First-principles data

LDA gives a (010) film of TiV6Mo5 (about 13 Å thick ({110} on the underlying cubic axes), with W for the outermost V) a density of electronic states g(E) within roughly 0.2 eV on either side of the Fermi level of 0.884 states/eV per atom. r2SCAN+SOC gives the (010) surface of Zn5Au2Ca in Immm (11.1 Å film) a density of electronic states g(E) within roughly 0.2 eV on either side of the Fermi level of 0.372 states/eV per atom. GGA-PBEsol gives the (100) surface of AgSrBa2 in Pnma (4.2 Å film) a density of electronic states g(E) within roughly 0.2 eV on either side of the Fermi level of 1.180 states/eV per atom. r2SCAN+D3(BJ)-ATM predicts that the (100) surface of V2TiN in P4/nmm (7.5 Å film) has a density of electronic states g(E) within roughly 0.2 eV on either side of the Fermi level of 0.916 states/eV per atom. GGA-PBEsol predicts that the (110) surface of Sc8C2N3 in C2/m (11.0 Å film) has a density of electronic states g(E) within roughly 0.2 eV on either side of the Fermi level of 0.799 states/eV per atom. GGA-PBEsol predicts that the (100) surface of FeHfGe in I4/mmm (5.6 Å film) has a density of electronic states g(E) within roughly 0.2 eV on either side of the Fermi level of 0.709 states/eV per atom, a spin polarisation near the Fermi level of -17.57 % and a largest single-site spin moment (m_max) of 2.017 μB. HSE03 predicts that the (110) surface of CuWTa2 in P4/mmm (11.5 Å film) (remark: doubtful) has a density of electronic states g(E) within roughly 0.2 eV on either side of the Fermi level of 0.653 states/eV per atom. HSE predicts that SnY2N in P63/mmc has a density of electronic states g(E) within roughly 0.2 eV on either side of the Fermi level of 0.262 states/eV per atom. WC predicts that a film with its surfaces parallel to the (001) planes of AlAu2 (about 11 Å thick) has a density of electronic states g(E) within roughly 0.2 eV on either side of the Fermi level of 0.294 states/eV per atom. GGA-PBEsol predicts that the (10-10) surface of Sc3IrO in R-3c (7.0 Å film) has a density of electronic states g(E) within roughly 0.2 eV on either side of the Fermi level of 0.804 states/eV per atom. GGA-PBEsol predicts that a film with its surfaces parallel to the (100) planes of Pd2YSi2 (about 8 Å thick, with Au for the outermost Pd) (remark: doubtful) has a density of electronic states g(E) within roughly 0.2 eV on either side of the Fermi level of 0.500 states/eV per atom. GGA-PBEsol predicts that the (100) surface of AlZn3La in I4mm (6.5 Å film) has a density of electronic states g(E) within roughly 0.2 eV on either side of the Fermi level of 0.709 states/eV per atom. r²SCAN predicts that the (101) surface of InCo2Ti2 in P4/mbm (10.7 Å film) has a density of electronic states g(E) within roughly 0.2 eV on either side of the Fermi level of 0.789 states/eV per atom. HSE gives the (010) surface of Mo2Nb2TaSi10 in Fmmm (8.0 Å film) a density of electronic states g(E) within roughly 0.2 eV on either side of the Fermi level of 0.292 states/eV per atom. HSE12s gives the (110) surface of FePd2Zn in P4/mmm (5.9 Å film) a density of electronic states g(E) within roughly 0.2 eV on either side of the Fermi level of 0.260 states/eV per atom, a spin polarisation near the Fermi level of 4.45 % and a largest single-site spin moment (m_max) of 3.646 μB. GGA-PBEsol gives the (001) surface of Mo8Nb2Hf in C2/m (20.6 Å film) a density of electronic states g(E) within roughly 0.2 eV on either side of the Fermi level of 0.723 states/eV per atom. OFR2 predicts that InBNP in Cm has a density of electronic states g(E) within roughly 0.2 eV on either side of the Fermi level of 0.237 states/eV per atom. r²SCAN predicts that the (110) surface of Cr3Si4 in I4/mmm (6.4 Å film) has a density of electronic states g(E) within roughly 0.2 eV on either side of the Fermi level of 0.472 states/eV per atom. r2SCAN+SOC gives the (110) surface of PdTaTiHf in P4mm (9.1 Å film) a density of electronic states g(E) within roughly 0.2 eV on either side of the Fermi level of 1.014 states/eV per atom. r²SCAN predicts that a film with its surfaces parallel to the (001) planes of SnPd2Ca (about 11 Å thick (on the ordered crystal's own axes), with Mg for the outermost Ca) has a density of electronic states g(E) within roughly 0.2 eV on either side of the Fermi level of 0.396 states/eV per atom. PBEsol+D3(BJ) gives the (100) surface of Ga3La in C2/m (10.9 Å film) a density of electronic states g(E) within roughly 0.2 eV on either side of the Fermi level of 0.385 states/eV per atom. r²SCAN predicts that the (0001) surface of In2AgNi2 in P-3m1 (10.4 Å film) has a density of electronic states g(E) within roughly 0.2 eV on either side of the Fermi level of 0.575 states/eV per atom. HISS gives NbHf3N4 in R-3m a density of electronic states g(E) within roughly 0.2 eV on either side of the Fermi level of 0.286 states/eV per atom. HSE predicts that the (100) surface of Al2Ni2Y in I4/mmm (8.1 Å film) has a density of electronic states g(E) within roughly 0.2 eV on either side of the Fermi level of 0.522 states/eV per atom. GGA-PBEsol predicts that the (001) surface of InCu2Pd8 in C2/m (11.8 Å film) has a density of electronic states g(E) within roughly 0.2 eV on either side of the Fermi level of 0.924 states/eV per atom. rMS-RPBEl gives the (11-20) surface of AgCu in R-3m (6.9 Å film) (remark: doubtful) a density of electronic states g(E) within roughly 0.2 eV on either side of the Fermi level of 0.285 states/eV per atom. HSE gives PtPd4Bi in C2/m a density of electronic states g(E) within roughly 0.2 eV on either side of the Fermi level of 0.384 states/eV per atom. HSE gives the (100) surface of MnAu2Ag in I-4m2 (8.0 Å film) (remark: doubtful) a density of electronic states g(E) within roughly 0.2 eV on either side of the Fermi level of 0.337 states/eV per atom and a spin polarisation near the Fermi level of -32.65 %. HSE12s predicts that the (100) surface of Al2ZnSc2 in P4/mbm (13.1 Å film) has a density of electronic states g(E) within roughly 0.2 eV on either side of the Fermi level of 0.611 states/eV per atom. HSE predicts that the (010) surface of TaNbMoP3 in Cm (4.9 Å film) has a density of electronic states g(E) within roughly 0.2 eV on either side of the Fermi level of 0.283 states/eV per atom. GGA-PBEsol predicts that the (11-20) surface of CoFe2 in P-6m2 (6.1 Å film) (remark: doubtful) has a density of electronic states g(E) within roughly 0.2 eV on either side of the Fermi level of 1.169 states/eV per atom, a spin polarisation near the Fermi level of -5.45 % and a largest single-site spin moment (m_max) of 2.894 μB. MS-PBEl gives the (110) surface of Heusler InNi2Zr in Fm-3m (8.8 Å film) a density of electronic states g(E) within roughly 0.2 eV on either side of the Fermi level of 0.679 states/eV per atom.